We ran r2SCAN on NbP in Cmcm and found that its average volume per atom is 15.4 Å³ per atom.

We ran PET-OMAD-S (machine-learned potential) on Pt₅Al in Cmmm and found that its average volume per atom is 14.7 Å³ per atom.